Calculated properties

Task: estimate the r²SCAN result for O_i defect in amorphous Ga-Zn oxide, cation ratio Ga:Zn = 5:1 (charge state -1, bonded neighbors of O: Ga (1.88 Å), Ga (1.97 Å), Zn (2.09 Å)) (remark: a learned potential made the glass).
Answer: Bader charge on that O atom -1.13 e